Calculated properties

Crystal & Symmetry & System & Functional & Remark & Result \\
\hline
an extra Re atom in amorphous Ta75Si25 & - & relaxed from the largest voids, mean over sites & r2SCAN & not checked against measurements; a learned potential made the glass & dissolution energy relative to bulk Re 1.06 eV \\
diffusion of subsurface F toward the Si-terminated NiSi$_2$(111) surface & - & least strongly bound atom of the F adlayer (5.9 nm⁻², 3 per cell), from its lowest-energy site within 2.58 Å below the surface to its lowest-energy adsorption site, other adatoms remaining on the surface & rev-vdW-DF2 & not checked against measurements; a whole plane shifted sideways, so it may depend on the slab's size; the saddle leads to a state with another adatom moved & effective barrier for the overall process, ZPE not included 0.76 eV; shift in activation energy due to zero-point vibrations -0.01 eV; rate prefactor ν at 300 °C 3.3e+12 s⁻¹ \\
4H-SiC(0001), with one H on each top Si atom & - & etch step (*C)2SiF2 + HF(g) + H2O(g) → (*C)SiF3 + *CH + H2O(g) (HF breaking the Si-C back bond, with H2O as the proton's relay; once the site has reacted with 1 HF), 0.98 nm² cell & r2SCAN+rVV10 & not checked against measurements; on the hexagonally stacked one of this polytype's two terraces & reaction energy from separated reactants to separated products at the most favorable site found -0.97 eV \\
MeOH adsorbed on chlorinated α-Al2O3(0001), with 5.1 terminal Cl and 5.1 bridging OH per nm² & - & molecular adsorption, coverage 0.73 nm⁻² & RPBE-D3//r2SCAN+rVV10 & not checked against measurements & adsorption energy (negative if bound) -0.76 eV \\
SiH$_3$N(CH$_3$)$_2$ on Ni/Si-terminated NiSi(111) with 3.5 preadsorbed N(CH$_3$)$_2$ per nm² & - & 1.16 nm² surface supercell & r2SCAN+rVV10//rev-vdW-DF2 & the same calculation in rev-vdW-DF2 missed its lab check on clean surfaces; an adsorbed state may be short-lived & adsorption energy E$_{ads}$ (negative = bound) -0.41 eV \\
amorphous In-Ga-Zn oxide (In:Ga:Zn = 3:2:1) & - & Zn atom (bonded to 5 O at 1.92 to 2.32 Å), defect-free, quenched sample 4 & r2SCAN with semicore states & such values missed their lab check; a learned potential made the glass & ⁶⁷Zn NQCC (C_Q) -11.2 MHz \\
Ni$_2$Al$_3$ & No. 164 & V_Ni–Br complex, Br neighboring 7 Al, incl. Ni vacancy formation, μ_Br from Br$_2$(g), μ_Ni from pure Ni & r2SCAN & not checked against measurements & solution energy without ZPE correction 4.01 eV; ZPE-corrected solution energy 4.03 eV \\
aluminium nitride & - & vacancy–hafnium defect pair (V$_{\mathrm{N}}$–Hf$_{\mathrm{Al}}$), charge -1, spin 1/2, about C1 symmetry, nucleus: Hf with 4 N at 2.09 to 2.93 Å, part of the defect and with the most spin & HSE06 & hardly checked against measurements for such a metal; the orbital term is left out, and may be large; the isotropic part lacks core polarization & A$_{iso}$(¹⁷⁷Hf) 43.8 MHz; ¹⁷⁷Hf anisotropic hyperfine parameter b (A∥ = a + 2b) 28.6 MHz \\